First-principles data

Within transition-state theory on HSE06-D3(BJ)//r2SCAN+rVV10, the reaction [C4H10O2Si]H* + MoCl5 → [C4H10O2Si]MoCl4* + HCl at a full inhibitor layer of butyltrihydroxysilane (bound by Si(nBu)(OH)3 + H* → SiC4H11O2* + H2O; 2.8 per nm²), less one molecule per cell, on amorphous SiO2 film surface with an areal OH density of 4.1/nm² (supercell area 1.45 nm², p_gas = 10 Pa) (remark: not checked against measurements; an unconfirmed saddle; one patch of a glass that a learned potential made; the slab has a lower form; with estimated vibrations) is found to have an Ea(from adsorbed state, 400 °C) in the Arrhenius rate law of 1.16 eV, a log10(k/s⁻¹) from the adsorbed state at 400 °C of 5.9 and a log10 of the reaction probability per surface collision at 400 °C of -2.2.

Within transition-state theory on HSE06-D3(BJ)//r2SCAN+rVV10, the reaction N-H* + MoCl5 → N-MoCl4* + HCl at a full inhibitor layer of 1,2,4-triazole (bound by triazole + NH2* → C2H2N3* + NH3; 3.4 per nm²), less one molecule per cell, on a-Si3N4 surface bearing 4.3 NH2 groups and 4.3 NH groups per nm² (supercell area 1.16 nm², p_gas = 10 Pa) (remark: not checked against measurements; an unconfirmed saddle; its edge-sharing tetrahedra may be unusually reactive; one patch of a glass that a learned potential made; the slab has a lower form; with estimated vibrations) is found to have an Ea(from adsorbed state, 400 °C) in the Arrhenius rate law of 1.45 eV, a log10(k/s⁻¹) from the adsorbed state at 400 °C of 2.4, a log10(k_−1/s⁻¹) for the reverse step at 400 °C of 10.5 and a log10 of the reaction probability per surface collision at 400 °C of -3.3.

The reaction O-H* + HfCp(NMe2)3 → O-Hf(C5H5)(NMe2)2* + HNMe2 (HfCp(NMe2)3 = (cyclopentadienyl)tris(dimethylamido)hafnium) at a full inhibitor layer of methanethiol (bound by MeSH + OH* → CH3S* + H2O; 3.3 per nm²), less one molecule per cell, on amorphous HfO2 film surface with an areal OH density of 6.7/nm² (supercell area 1.19 nm², p_gas = 10 Pa) was studied in transition-state theory on ωB97M-V//r2SCAN+rVV10 (remark: not checked against measurements; one patch of a glass that a learned potential made; with estimated vibrations), where its Ea(from adsorbed state, 250 °C) in the Arrhenius rate law equals 0.38 eV, its log10(k/s⁻¹) from the adsorbed state at 250 °C equals 6.7 and its log10 of the reaction probability per surface collision at 250 °C equals -0.3.

The reaction [C4H9S]* + WF6 → F* + [C4H9S]WF5 at a full inhibitor layer of butanethiol (bound by BuSH → C4H9S* + ½ H2; 5.6 per nm²), less one molecule per cell, on bare TiN(100) (1.78 nm² cell, gas at 10 Pa) was studied in transition-state theory on optB88-vdW//r2SCAN+rVV10 (remark: not checked against measurements; an unconfirmed saddle; the reference layer relaxed to a lower form; with estimated vibrations), where its Ea(from adsorbed state, 400 °C) in the Arrhenius rate law equals 0.54 eV, its log10(k/s⁻¹) from the adsorbed state at 400 °C equals 6.8 and its log10 of the reaction probability per surface collision at 400 °C equals -4.6.

Within transition-state theory on rev-vdW-DF2//r2SCAN+rVV10, the reaction HfCp2Me2 → Hf(C5H5)2Me* + Me* (HfCp2Me2 = bis(cyclopentadienyl)dimethylhafnium) at a full inhibitor layer of butanal (bound by butanal → C4H7O* + ½ H2; 4.0 per nm²), less one molecule per cell, on bare W(110) surface (supercell area 1.48 nm², p_gas = 10 Pa) (remark: not checked against measurements; a higher saddle may lie on the way; from a constrained structure, not a true saddle; other bonds change too; the inhibitors move aside, over an unknown barrier; the top may be a constrained point on the way into the layer; with estimated vibrations) is found to have an Ea(from adsorbed state, 250 °C) in the Arrhenius rate law of 0.50 eV, a log10(k/s⁻¹) from the adsorbed state at 250 °C of 7.3, a log10(k_−1/s⁻¹) for the reverse step at 250 °C of -0.8 and a log10 of the reaction probability per surface collision at 250 °C of -4.3.

The reaction [C4H10O3P]* + Mo(cht)(CO)3 → [C4H10O3P]Mo(cht)(CO)2* + CO (Mo(cht)(CO)3 = tricarbonyl(cycloheptatriene)molybdenum) at a full inhibitor layer of butylphosphonic acid (bound by BuPO3H2 → PC4H10O3* + ½ H2; 5.9 per nm²), less one molecule per cell, on bare Mo(110) surface (supercell area 1.54 nm², p_gas = 10 Pa) was studied in transition-state theory on rev-vdW-DF2//r2SCAN+rVV10 (remark: not checked against measurements; a structure isn't fully relaxed; from a constrained structure, not a true saddle; the reference layer relaxed to a lower form; with estimated vibrations), where its Ea(from adsorbed state, 250 °C) in the Arrhenius rate law equals 4.92 eV, its log10(k/s⁻¹) from the adsorbed state at 250 °C equals -37.7 and its log10 of the reaction probability per surface collision at 250 °C equals -51.9.

Within transition-state theory on rev-vdW-DF2//r2SCAN+rVV10, the reaction Ru(EtCp)2 → C14H17Ru* + H* (by C-H scission; Ru(EtCp)2 = bis(ethylcyclopentadienyl)ruthenium) at a full inhibitor layer of ethanethiol (bound by EtSH → C2H5S* + ½ H2; 6.3 per nm²) on bare Ru(0001) surface (supercell area 1.57 nm², p_gas = 10 Pa) (remark: not checked against measurements; a higher saddle may lie on the way; an unconfirmed saddle; with estimated vibrations) is found to have an Ea(from adsorbed state, 250 °C) in the Arrhenius rate law of 2.64 eV, a log10(k/s⁻¹) from the adsorbed state at 250 °C of -12.6, a log10(k_−1/s⁻¹) for the reverse step at 250 °C of 9.1 and a log10 of the reaction probability per surface collision at 250 °C of -26.3.

Within transition-state theory on r2SCAN+rVV10, the reaction O-H* + MoO2Cl2 → O-MoO2Cl* + HCl at a full inhibitor layer of butylamine (bound by BuNH2 + OH* → C4H10N* + H2O; 3.6 per nm²) on amorphous Al2O3 film surface with an areal OH density of 7.2/nm² (supercell area 1.11 nm², p_gas = 10 Pa) (remark: not checked against measurements; an unconfirmed saddle; one patch of a glass that a learned potential made; the slab has a lower form; with estimated vibrations) is found to have an Ea(from adsorbed state, 400 °C) in the Arrhenius rate law of 0.67 eV, a log10 of the forward prefactor in s⁻¹ at 400 °C, with the adsorbed state as the initial state of 13.2, a log10(k/s⁻¹) from the adsorbed state at 400 °C of 8.2, a log10(k_−1/s⁻¹) for the reverse step at 400 °C of 11.9 and a log10 of the reaction probability per surface collision at 400 °C of -2.3.

Within transition-state theory on rev-vdW-DF2//r2SCAN+rVV10, the reaction [C4H9S]* + AlMe3 → Me* + [C4H9S]AlMe2 (AlMe3 = trimethylaluminium) at a full inhibitor layer of butanethiol (bound by BuSH → C4H9S* + ½ H2; 6.1 per nm²) on bare Cu(111) surface (supercell area 1.48 nm², p_gas = 10 Pa) (remark: not checked against measurements; a higher saddle may lie on the way; from a constrained structure, not a true saddle; with estimated vibrations) is found to have an Ea(from adsorbed state, 250 °C) in the Arrhenius rate law of 2.79 eV, a log10(k/s⁻¹) from the adsorbed state at 250 °C of -15.5 and a log10 of the reaction probability per surface collision at 250 °C of -29.5.

Within transition-state theory on optB88-vdW//r2SCAN+rVV10, the reaction RuO4 → RuO3* + O* on bare Pt(111) surface (supercell area 1.07 nm², p_gas = 10 Pa) (remark: r2SCAN+rVV10 missed its lab check on sticking probabilities; a structure isn't fully relaxed; its electronic state is in doubt) is found to have an Ea(from adsorbed state, 250 °C) in the Arrhenius rate law of 0.66 eV, a log10(k/s⁻¹) from the adsorbed state at 250 °C of 6.0, a log10(k_−1/s⁻¹) for the reverse step at 250 °C of 8.2 and a lg(rf / s⁻¹) per site, reverse reaction excluded, T = 250 °C of 4.2.

Within transition-state theory on r2SCAN+rVV10, the reaction Ru(EtCp)2 → C14H17Ru* + H* (by C-H scission, and then H2O leaves to the gas; Ru(EtCp)2 = bis(ethylcyclopentadienyl)ruthenium) at a full inhibitor layer of bis(dimethylamino)dimethylsilane (bound by SiMe2(NMe2)2 + H* → SiC4H12N* + C2H7N; 1.4 per nm²), less one molecule per cell, on Cu2O(100) slab with 5.6 bridge-bonded OH per nm² (native Cu oxide model) (supercell area 1.43 nm², p_gas = 10 Pa) (remark: not checked against measurements; with estimated vibrations) is found to have an Ea(from adsorbed state, 250 °C) in the Arrhenius rate law of 1.43 eV, a log10 of the forward prefactor in s⁻¹ at 250 °C, with the adsorbed state as the initial state of 13.6, a log10(k/s⁻¹) from the adsorbed state at 250 °C of -0.1, a log10(k_−1/s⁻¹) for the reverse step at 250 °C of 10.9 and a log10 of the reaction probability per surface collision at 250 °C of -7.2.